Computed values

Within r2SCAN meta-GGA, Cd migration by the vacancy mechanism in TiSi [Pnma] (on Si's site, paired with a vacancy of Si, axes b < c < a) is found to have a q_Bader(Cd) at the transition state of -0.86 e, a magnetic moment of Cd at the transition state of 0 μ_B, a transition-state relaxation volume of 14.9 Å3, a shortest Cd-Si interatomic distance at the saddle point of 2.49 Å and a shortest Cd-Ti interatomic distance at the saddle point of 2.63 Å.
Within r2SCAN+rVV10, one Cd atom on suspended single-layer 1H-MoSe2 with a vacancy cluster of one Mo plus its six nearest-neighbour Se atoms (at its adsorption site) is found to have a net Bader charge of Cd of 0.03 e, a Hirshfeld moment on Cd of 0.03 μ_B, a total spin moment M_tot of 2 μ_B and a closest Cd–Mo distance of 3.08 Å.